* C₁₄H₃₄CuN₄O₁₈S₂ [P1̄]: r2SCAN+rVV10 DOS effective mass m_d* of the conduction band 15 m₀, N_c at 300 K 1.5e+21 per cm³, separation between the lowest conduction band and the next one of the same spin 1.75 eV, separation between E_c↑ and E_c↓ 1.75 eV, hole density-of-states effective mass 12 m₀, hole effective density of states (Nv) at 300 K 1e+21 per cm³
* AgBi₂RhO₆ [R3]: r2SCAN DOS effective mass m_d* of the conduction band 2.1 m₀, N_c at 300 K 7.5e+19 per cm³, energy offset of the second conduction band from the first 1.92 eV, hole mass 1.7 m₀, hole density-of-states effective mass 5.1 m₀, hole effective density of states (Nv) at 300 K 2.9e+20 per cm³
* ZnSb (zinc monoantimonide) [P2₁/c]: r2SCAN+rVV10 DOS effective mass m_d* of the conduction band 0.32 m₀, N_c at 300 K 4.5e+18 per cm³, energy offset of the second conduction band from the first 0.15 eV, hole mass 0.22 m₀, hole density-of-states effective mass 0.98 m₀, hole effective density of states (Nv) at 300 K 2.4e+19 per cm³; vs experimental value: ZnSb (orthorhombic, Pbca): hole mass = 0.53 m_e
* Ba₂InAsO [P2₁/m]: r2SCAN+rVV10 DOS effective mass m_d* of the conduction band 0.48 m₀, N_c at 300 K 8.2e+18 per cm³, energy offset of the second conduction band from the first 0.30 eV, hole mass 1.6 m₀, hole density-of-states effective mass 3.2 m₀, hole effective density of states (Nv) at 300 K 1.4e+20 per cm³
* SrAgAsO4 [Imma]: r2SCAN DOS effective mass m_d* of the conduction band 0.59 m₀, N_c at 300 K 1.1e+19 per cm³, energy offset of the second conduction band from the first 1.64 eV, hole mass 1.3 m₀, hole density-of-states effective mass 1.4 m₀, hole effective density of states (Nv) at 300 K 4.4e+19 per cm³
* FrRb₃Au₄ [R3̄m]: r2SCAN DOS effective mass m_d* of the conduction band 0.63 m₀, N_c at 300 K 1.2e+19 per cm³, energy offset of the second conduction band from the first 2.10 eV, hole mass 0.23 m₀, hole density-of-states effective mass 0.21 m₀, hole effective density of states (Nv) at 300 K 2.5e+18 per cm³
* LuBiO₃ [Pnma]: r2SCAN DOS effective mass m_d* of the conduction band 0.84 m₀, N_c at 300 K 1.9e+19 per cm³, energy offset of the second conduction band from the first 0.84 eV, hole mass 1.8 m₀, hole density-of-states effective mass 1.8 m₀, hole effective density of states (Nv) at 300 K 5.8e+19 per cm³
* K₂Pa(PO₄)₂ [P3̄]: r2SCAN DOS effective mass m_d* of the conduction band 11 m₀, N_c at 300 K 9.1e+20 per cm³, separation between the lowest conduction band and the next one of the same spin 0.00 eV, separation between E_c↑ and E_c↓ 0.19 eV, hole density-of-states effective mass 22 m₀, hole effective density of states (Nv) at 300 K 2.6e+21 per cm³